{"compound": "rhombohedral octalithium plumbate(2-1-13) surface", "space_group": "R-3", "system": "Li termination above Li, Li and 2 O, from the bulk band edges", "method": "HSE", "ionization energy [eV]": 5.68}
{"compound": "hexagonal barium gallate(10-10) surface", "space_group": "P6_322", "system": "Ga2O3 termination above Ga2O3, from the bulk band edges", "method": "r²SCAN", "ionization energy [eV]": 7.15}
{"compound": "triclinic C2H10Ga2Ge4N2O12(-111) surface", "space_group": "P-1", "system": "Ga termination above O, from the bulk band edges", "method": "r2SCAN+rVV10", "ionization energy [eV]": 7.99}
{"compound": "orthorhombic SrAl2Te2Se2(011) surface", "space_group": "Cccm", "system": "TeSe termination above SrAl2, from the bulk band edges", "method": "HSE", "ionization energy [eV]": 6.17}
{"compound": "rhombohedral gold scandium oxide (AuScO2)", "space_group": "R-3m", "system": "(11-20) facet, AuScO2 termination above AuScO2, from the bulk band edges", "method": "r²SCAN", "ionization energy [eV]": 4.43}
{"compound": "tetragonal indium monosulfide(211) surface", "space_group": "I4/mmm", "system": "S termination above In, from the bulk band edges", "method": "r²SCAN", "ionization energy [eV]": 4.74}
{"compound": "rhombohedral calcium nickel oxide (Ca4NiO6)", "space_group": "R-3c", "system": "(10-11) facet, half a layer of Ni termination above O, from the bulk band edges", "method": "HSE", "ionization energy [eV]": 6.50}
{"compound": "inverse perovskite Ba3SiO(010) surface", "system": "half a layer of Ba termination above BaSi, from the bulk band edges", "method": "r2SCAN+rVV10", "ionization energy [eV]": 2.22}
{"compound": "monoclinic silver hafnium telluride (Ag2HfTe3)", "space_group": "C2/m", "system": "(20-1) facet, Te termination above Te and HfTe, from the bulk band edges", "method": "HSE", "ionization energy [eV]": 5.26}
{"compound": "tetragonal SrZnAsF(100) surface", "space_group": "P4/nmm", "system": "SrZnAsF termination above SrZnAsF, from the bulk band edges", "method": "r²SCAN", "ionization energy [eV]": 3.71}
{"compound": "monoclinic zinc manganese telluride (Zn4MnTe5)", "space_group": "Cm", "system": "(010) facet, Zn4MnTe5 termination above Zn4MnTe5, from the bulk band edges", "method": "HSE", "ionization energy [eV]": 5.75}
{"compound": "orthorhombic ordered Sn0.25Ge0.75Te(110) surface", "space_group": "Pmn2_1", "system": "half a layer of Te termination above Ge, from the bulk band edges", "method": "r2SCAN+rVV10", "ionization energy [eV]": 4.53}
{"compound": "orthorhombic strontium indium selenide (SrIn2Se4)", "space_group": "Fddd", "system": "(011) facet, 4 Se termination above In, In and 2 Sr, from the bulk band edges", "method": "HSE", "ionization energy [eV]": 6.54}
{"compound": "trigonal SbB2O4F(10-10) surface", "space_group": "P3_2", "system": "F termination above O and SbB, from the bulk band edges", "method": "r²SCAN", "ionization energy [eV]": 8.00}
{"compound": "tetragonal cesium hydrosulfide(211) surface", "space_group": "I4/m", "system": "H termination above Cs2S2, from the bulk band edges", "method": "r2SCAN+rVV10", "ionization energy [eV]": 4.64}
{"compound": "monoclinic C4H3KN2O4(001) surface", "space_group": "C2/c", "system": "O termination above K, from the bulk band edges", "method": "HSE", "ionization energy [eV]": 6.28}
{"compound": "tetragonal Ag2AlBO4(100) surface", "space_group": "I-4", "system": "O termination above O, from the bulk band edges", "method": "HSE", "ionization energy [eV]": 6.62}
{"compound": "trigonal barium niobium oxide (Ba5Nb4O15)", "space_group": "P-3m1", "system": "(01-11) facet, Ba termination above O, from the bulk band edges", "method": "r²SCAN", "ionization energy [eV]": 4.89}
{"compound": "trigonal strontium chromium molybdenum oxide (Sr3Cr2MoO9)", "space_group": "P-3m1", "system": "(10-11) facet, SrO termination above CrO2, SrO and MoO2, from the bulk band edges", "method": "r2SCAN+U", "ionization energy [eV]": 4.32}
{"compound": "BaCu2Si2O7", "space_group": "Pnma", "system": "(011) surface, ending in O over O and Si, from the bulk band edges", "method": "HSE", "ionization energy [eV]": 7.54}
{"compound": "monoclinic Ba2Cu(PO4)2(20-1) surface", "space_group": "C2/m", "system": "Ba termination above O, from the bulk band edges", "method": "r²SCAN", "ionization energy [eV]": 4.61}
{"compound": "fergusonite lutetium niobate(010) surface", "space_group": "C2/c", "system": "2 O termination above Lu, from the bulk band edges", "method": "r²SCAN", "ionization energy [eV]": 7.84}
{"compound": "tetragonal bismuth oxytelluride(103) surface", "space_group": "I4/mmm", "system": "O termination above Bi, from the bulk band edges", "method": "r²SCAN", "ionization energy [eV]": 4.34}
{"compound": "wilhelmkleinite (ZnFe2(AsO4)2(OH)2)", "system": "(001) facet, O termination above half a layer of Fe2O2 and AsO, from the bulk band edges", "method": "HSE", "ionization energy [eV]": 8.15}
{"compound": "orthorhombic barium vanadium sulfide(010) surface", "space_group": "Cmc2_1", "system": "S termination above Ba, from the bulk band edges", "method": "HSE", "ionization energy [eV]": 4.87}
{"compound": "tetragonal ordered Mg0.5Cd0.5GeAs2(001) surface", "space_group": "I-4", "system": "half a layer of As termination above CdGe, from the bulk band edges", "method": "HSE", "ionization energy [eV]": 5.40}
{"compound": "monoclinic strontium palladium iridium oxide (Sr2PdIrO6)", "space_group": "C2/m", "system": "(100) facet, Sr termination above O, from the bulk band edges", "method": "r²SCAN", "remark": "The ionisation energy lies outside the usual range, so it may be wrong", "ionization energy [eV]": 1.57}
{"compound": "chalcopyrite MgSnSb2(001) surface", "system": "half a layer of Sb termination above MgSn, from the bulk band edges", "method": "r2SCAN+rVV10", "ionization energy [eV]": 4.95}
{"compound": "monoclinic Ca2P2Se6(011) surface", "space_group": "P2_1/c", "system": "CaSe termination above Se, from the bulk band edges", "method": "r²SCAN", "ionization energy [eV]": 5.77}
{"compound": "trigonal strontium hafnium titanium oxide (Sr3HfTi2O9)", "space_group": "P-3m1", "system": "(01-11) facet, HfTi2O6 termination above Sr3O3, from the bulk band edges", "method": "HSE", "ionization energy [eV]": 6.73}
{"compound": "Ca6HfO8", "space_group": "Fm-3m", "system": "(100) surface, ending in Ca2HfO4 over O, from the bulk band edges", "method": "HSE", "ionization energy [eV]": 5.76}
{"compound": "tetragonal GaAlTeO6(110) surface", "space_group": "P4_2nm", "system": "3 O termination above Ga2Al2Te2O6, from the bulk band edges", "method": "r²SCAN", "ionization energy [eV]": 8.35}